{"compound": "the gas-phase reaction MoO2Br2 + HOSiH2OSiH2OH → MoO(OSiH2OSiH2OH)(OH)Br2", "system": "path: proton relay through the neighboring OH; second reactant: a molecular model of a pair of neighbouring silanols; surface modeled: silica", "method": "transition-state theory with Eckart tunneling on ωB97M-V//ωB97X-D3(BJ)", "remark": "not checked against measurements; the direct proton transfer may be lower", "log10 of the rate constant in cm³ molecule⁻¹ s⁻¹ (100 °C, high-pressure limit)": -23.5, "log10 of the rate constant in cm³ molecule⁻¹ s⁻¹ (200 °C, high-pressure limit)": -22.2, "log10 of the rate constant in cm³ molecule⁻¹ s⁻¹ (300 °C, high-pressure limit)": -21.4, "log10 of the rate constant in cm³ molecule⁻¹ s⁻¹ (400 °C, high-pressure limit)": -20.7}
{"compound": "amorphous In-Ga-Zn oxide (In:Ga:Zn = 5:1:3)", "system": "O atom (bonded to 4 In; 3.73 Å from the defect) at an O vacancy (charge 0; the missing O was bonded to 4 In; nearest metals In at 1.8 Å, In at 2.2 Å, In at 2.3 Å, In at 2.5 Å and In at 3.7 Å)", "method": "LAK on r2SCAN geometries", "remark": "such values missed their lab check; a learned potential made the glass", "quadrupole coupling C_Q of ¹⁷O [MHz]": 0.77}
{"compound": "3C-SiC", "space_group": "F-43m", "system": "P on Si's site", "method": "r2SCAN", "Bader charge of the P atom (defect charge +1) [e]": 2.54}
{"compound": "Al0.67Sc0.33N (wurtzite, compensated vacancies, cation sites 4.17% vacant, N sites 4.17% vacant)", "system": "stress-free, one quasi-random Al30Sc16N46 cell", "method": "r2SCAN+rVV10", "lattice constant a [Å]": 3.335, "lattice constant c [Å]": 4.675}
{"compound": "the reaction 4/9 RhAl(s) + AlH(CH3)2(g) → 2/9 Rh2Al5(s) + 1/12 Al4C3(s) + 7/4 CH4(g)", "method": "rev-vdW-DF2", "remark": "this method missed its lab check, putting depositions too far uphill", "electronic reaction energy [eV]": -1.83, "reaction free energy with each gas at 1 bar (200 °C) [eV]": -1.83, "reaction free energy with each gas at 1 bar (300 °C) [eV]": -1.86, "reaction free energy with each gas at 1 bar (400 °C) [eV]": -1.87}
{"compound": "hcp Zn", "space_group": "P63/mmc", "method": "r2SCAN", "remark": "not checked against measurements", "share of the Fermi surface area (closed electron pockets) [%]": 35, "share of the Fermi surface area (open sheets) [%]": 65}
{"compound": "gas-phase reaction SiCl3OCH(CH2N(CH3)2)(CH3) → SiCl3OCH(CH2NCH3)(CH3) + CH3", "method": "RPBE//PBE0-D3(BJ)", "remark": "not checked against measurements", "reaction enthalpy at 298 K [kJ/mol]": 264.0}
{"compound": "β-Si3N4(0001) with 6.0 NH2 and 6.0 NH per nm²", "system": "Si atom (in ClH2Si; bonded to 2 H and Cl, and to N of the surface) of the adsorbed product of the step N-H* + SiH2Cl2 → N-SiH2Cl* + HCl, coverage 0.67 per nm²", "method": "r2SCAN ΔSCF on r2SCAN+rVV10 geometries", "remark": "its lab check passed, but had no case like this; the product may have lower forms", "core-level Si 2p3/2 binding energy (from the vacuum level of the adsorbate-free surface, calibrated to one measured line) [eV]": 105.92, "core-level Si 2p3/2 binding-energy shift (relative to the substrate's own line) [eV]": 1.25, "initial-state part of the Si 2p3/2 shift (relative to the substrate's own line) [eV]": 0.76, "final-state (screening) part of the Si 2p3/2 shift (relative to the substrate's own line) [eV]": 0.49}
{"compound": "AlH3Cl on Al-terminated γ-TiAl(110)", "method": "r2SCAN+rVV10//rev-vdW-DF2", "remark": "the same calculation in rev-vdW-DF2 missed its lab check; a bond is so stretched that an adsorbate may be little more than its pieces; the slab's lower magnetic state isn't used", "formation energy (against Al(s), HCl(g) and H2(g)) [eV]": -2.78}
{"compound": "InP (F-43m) at 6.25% Si occupancy of the P site (1.2×10²¹ Si atoms per cm³)", "system": "periodic array of neutral dopants, at the undoped r2SCAN+rVV10 lattice, no spin-orbit coupling", "method": "LAK on r2SCAN geometries", "remark": "not checked against measurements", "Fermi level below the valence band edge [eV]": 0.206, "Fermi level below the conduction band edge [eV]": 1.723}
{"compound": "Br-substituted hydroxylated hexagonal La2O3(0001) (rearranged OH termination, 2.5 OH replaced per nm²)", "system": "1.20 nm² cell", "method": "r2SCAN+rVV10", "remark": "a rebuilt layer, which a real surface needn't reach; from a provisional projection", "mean Br-La ICOHP (added Br bonded to 3 La) [eV]": -1.81, "mean Br-La bond order ICOBI (added Br bonded to 3 La)": 0.31}
{"compound": "Si• with Ge, O and Si back bonds near the interface of HfO2/SiO2 on Si0.75Ge0.25(001) coherently strained to Si", "system": "0.6 Å into the Si0.75Ge0.25 from interface 1, the upper (001) face of Si0.75Ge0.25 against SiO2, total charge 0, reaction: Si• + HF → Si-F + H", "method": "r2SCAN", "remark": "one path at one site in one model; the released atom ends up bonded, not free; the reactants have a lower arrangement; not checked against measurements", "energy of the initial state relative to the neutral dangling bond alone and HF in the gas [eV]": -0.21}